DFT results

crystal; functional; remark; result; observed
interface between Ta0.6Ge0.4O1.67N0.42 and 4H-SiC; r2SCAN with hybrid band edges; "a learned potential made the glass; this method failed a lab check: barrier for electrons"; electron injection barrier 0.0800 eV; -
Ce(111) on YF3(111) (β-YF3 structure); r2SCAN+rVV10 with HSE06 band edges; -; barrier height ΦBn 2.83 eV; -
Fm-3m Au(111) on Fm-3m BaTe(100); r2SCAN+rVV10 with HSE06 band edges; this method failed a lab check: a barrier's change between two metals on one substrate; "barrier height ΦBn 0.816 eV; barrier height ΦBp 1.23 eV"; -
titanium(0001) deposited on aluminum fluoride (01−12); r2SCAN+rVV10 with HSE06 band edges; -; barrier height ΦBn 2.97 eV; -
zinc sulfide (110) with a pentatitanium trisilicide overlayer; r2SCAN with HSE06 band edges; "this method failed a lab check: a barrier's change between two contacts on one III–V crystal; this method failed a lab check: a barrier's change between two nitrides or other such compounds on Si or Ge"; "barrier height ΦBn 1.18 eV; barrier height ΦBp 2.18 eV"; -
gallium(111) contact to NaScO2(10-14); r2SCAN+rVV10 with HSE06 band edges; this method failed a lab check: a barrier's change between two metals on one substrate; "barrier height ΦBn 2.04 eV; barrier height ΦBp 3.75 eV"; -
indium(001) contact to cubic carbon(100), coincidence cell 4; r2SCAN+rVV10 with HSE06 band edges; this method failed a lab check: a barrier's change between two metals on one substrate; "barrier height ΦBn 4.18 eV; barrier height ΦBp 1.13 eV"; In on C (diamond): Schottky barrier for holes 0.81 eV ((001) face, hydrogen-terminated surface, I-V)
Ga2AsSb(110) with a tungsten disilicide overlayer; r2SCAN with HSE06 band edges; "this method failed a lab check: a barrier's change between two contacts on one III–V crystal; this method failed a lab check: a barrier's change between two nitrides or other such compounds on Si or Ge"; "barrier height ΦBn 0.0651 eV; barrier height ΦBp 0.346 eV"; -
tungsten(110) deposited on tetragonal zirconia-structured zirconia(101); r2SCAN+rVV10 with HSE06 band edges; -; barrier height ΦBn 1.67 eV; -
Fm-3m Cu(111) on Fm-3m MgO(100); r2SCAN+rVV10 with HSE06 band edges; this method failed a lab check: a barrier's change between two metals on one substrate; "barrier height ΦBn 3.61 eV; barrier height ΦBp 3.09 eV"; -
C2/m TaSb2(001) on Fm-3m KBr(110); r2SCAN+rVV10 with HSE06 band edges; this method failed a lab check: a barrier's change between two metals on one substrate; "barrier height ΦBn 2.99 eV; barrier height ΦBp 2.53 eV"; -
aluminum diboride (10-12) contact to barium stannate (100); r2SCAN+rVV10 with HSE06 band edges; this method failed a lab check: a barrier's change between two metals on one substrate; "barrier height ΦBn -0.358 eV; barrier height ΦBp 2.94 eV"; -